Calculated properties

[PBEsol] In_1 on Pd(111): distance to the nearest Pd atom (at the easiest hop's saddle) = 2.59 Å, height above the clean surface's outermost atom (at the easiest hop's saddle) = 2.13 Å, Bader charge (at the easiest hop's saddle) = 0.55 e, magnitude of its Hirshfeld spin moment (at the easiest hop's saddle) = 0.00 μB